Calculated properties

orthorhombic F4 In1 Li1 (010) surface [Pbcn, orthorhombic], 5.9 Å film
functional: GGA-PBEsol
calculated lowest direct bandgap: 4.683 eV